Computed values

DFT-HSE06 gives Ir_Ge in germanium-I (defect charge of -1) (remark: rough, as its electronic state depends on the k-points; rough, as an atom is too loosely held to be harmonic; the force constants are rough) a radial force constant k_r between Ir and each of its 4 nearest Ge neighbours of 11.1 eV/Å².